We ran DFT-r2SCAN on LaCoRhAs$_{2}$ (space group No. 129) and found that its states at the Fermi level is 0.51 per eV per atom.